Computed values

With PBEsol, we obtain for Mn5Ni7 (space group Cmmm) (remark: doubtful) a DOS within ~0.4 eV of EF of 1.148 states/eV per atom, a near-EF spin polarization of 2.15 %, a shear modulus (VRH average) of 104.0 GPa, a Hill-averaged Young's modulus of 261.8 GPa, a largest local magnetic moment (spin contribution) of 2.856 Bohr magnetons and a Poisson's ratio (Voigt–Reuss–Hill average) of 0.258.
Calculations on RbCaSbCl6 (space group P312) with HSE06 yield an atomic volume of 35 Å³/atom.
With r2SCAN, we obtain for Tl2FeSe2 (space group Ibam) (remark: not the ground state) a formation energy from the elements of -0.4 eV/atom.
With EAM (force field), we obtain for Fe4Ag3Pt2 (space group Imm2) a shear modulus (VRH average) of 57.10 GPa, a Hill-averaged Young's modulus of 153.4 GPa, a Poisson's ratio (Voigt–Reuss–Hill average) of 0.343, an aggregate compressional wave velocity VP of 4.377 km/s, a polycrystalline transverse sound velocity of 2.138 km/s and an elastic Debye temperature θD of 297.8 K.
With PBEsol, we obtain for ordered Hf0.5Zr0.5Ta3Ge2 (space group Amm2) an atomic volume of 17 Å³/atom.
Calculations on Hf4CN (space group I41md) with SevenNet-0 (machine-learned potential) yield a formation energy from the elements of -1.0 eV/atom.
With r2SCAN+rVV10, we obtain for Pb3HgTe4 (space group P4/mmm) a DOS within ~0.2 eV of EF of 0.364 states/eV per atom.
Calculations on HfRhIn5 (space group P4/mmm) with LDA yield an atomic volume of 20 Å³/atom.
With HSE06, we obtain for Co2Au2CuSb (space group P-6m2) a theoretical band gap of 0.0 eV.
Calculations on Heusler MnPd2Sn with PBEsol yield a formation energy from the elements of -0.4 eV/atom.
Calculations on MnAt2 (space group C2/m) with rVV10 yield an atomic volume of 36 Å³/atom.
Calculations on Bi2Ta2O7 (space group Fd-3m) (on the lattice of Bi2Ir2O7) with PBEsol yield a DOS within ~0.4 eV of EF of 0.497 states/eV per atom.
Calculations on SnCd4Se4Te (space group R3m) with r2SCAN+rVV10 yield a formation energy from the elements of -0.6 eV/atom.
With r2SCAN, we obtain for Fe6PtPdNi2 (space group P4mm) (biaxially strained by -1.5% in the (001) plane) a DOS within ~0.2 eV of EF of 0.612 states/eV per atom, a near-EF spin polarization of -53.93 % and a largest local magnetic moment (spin contribution) of 3.046 Bohr magnetons.
With SevenNet-l3i5 (machine-learned potential), we obtain for ordered Sn0.2Ge0.8S (space group C2/m) (remark: without LO-TO splitting) a highest phonon wavenumber at q = 0 (without LO–TO splitting) of 234 cm⁻¹.
Calculations on C2H9N4O4P (space group Cc) (at a pressure of 2 GPa) with r2SCAN+D3(BJ) (remark: doubtful) yield a hole effective mass (harmonic mean over directions) of 4.298 m₀.
Calculations on ordered YTe0.5S0.5 (space group R-3m) with r2SCAN yield a formation energy from the elements of -1.9 eV/atom.
With r2SCAN+D4, we obtain for BiInS3 (space group R3m) an atomic volume of 24 Å³/atom.
With r2SCAN, we obtain for Ta2V3W (space group R-3m) a formation energy from the elements of -0.2 eV/atom.
With PBEsol, we obtain for BaAgCuPb2 (space group P4/nmm) a formation energy from the elements of -0.2 eV/atom.
With r2SCAN, we obtain for CrCo3 (space group Pmmn) (remark: doubtful) a formation energy from the elements of 0.1 eV/atom.
With PBEsol, we obtain for MnPt2Sn (space group Fm-3m) (remark: without LO-TO splitting) a highest phonon wavenumber at q = 0 (without LO–TO splitting) of 179 cm⁻¹.
Calculations on Sc4BiSe3 (space group Pmmm) with SevenNet-0 (machine-learned potential) yield an atomic volume of 23 Å³/atom.
With rev-vdW-DF2, we obtain for SbAs3Se6 (space group P21/m) (uniaxial [100] strain of -0.8%) a hole effective mass (harmonic mean over directions) of 0.498 m₀, an energy relative to the unstrained structure of 0.191 meV/atom and a uniaxial tensile stress (negative in compression) of -0.283 GPa.
Calculations on Sc6As3Sb2Bi (space group C2/m) with r2SCAN yield an atomic volume of 23 Å³/atom.
Calculations on V2SnS4Se2 (space group P3m1) with r2SCAN+rVV10 yield a net magnetization of 0.2 μB/atom.
Calculations on Sc2AsTe (space group R-3m) (uniaxial [11-20] strain of +2%) with r2SCAN yield a lattice parameter c of 19.93 Å, a density ρ of 5.241 g/cc, a mean nearest-neighbor separation of 2.773 Å, a shortest Sc–neighbor distance in the first coordination shell of 2.702 Å, a maximum first-shell Sc–neighbour separation r_max of 3.006 Å and an average Poisson strain of -0.500 %.
Calculations on RuCu3Al5 (space group I-4m2) with LDA yield a DOS within ~0.2 eV of EF of 0.462 states/eV per atom.
With rVV10, we obtain for C4H12Br4CuN2 (space group C2/c) (at a pressure of 6 GPa) (remark: without LO-TO splitting) a highest phonon wavenumber at q = 0 (without LO–TO splitting) of 3143 cm⁻¹.
With r2SCAN, we obtain for ordered Cd0.5Hg0.25Zn0.25S (space group Pm) a shortest Hg–neighbor distance in the first coordination shell of 2.543 Å and a maximum first-shell Hg–neighbour separation r_max of 2.559 Å.
Calculations on double perovskite Ba2LuRuO6 (P-1 before relaxation) with r2SCAN (remark: not the ground state) yield a net magnetization of 0.3 μB/atom.
With r2SCAN, we obtain for ScCu2O4 (space group I41/a) a DOS within ~0.4 eV of EF of 0.257 states/eV per atom, a near-EF spin polarization of 87.64 % and a largest local magnetic moment (spin contribution) of 0.316 Bohr magnetons.